First-principles data

orthorhombic BiSc2AlN4 [Pmmm, No. 47]; SevenNet-0 (machine-learned potential); E_form -0.9 eV/atom
tetragonal Ti3ZnAl2 [P4/mmm, No. 123]; DFT (LDA); E_form -0.4 eV/atom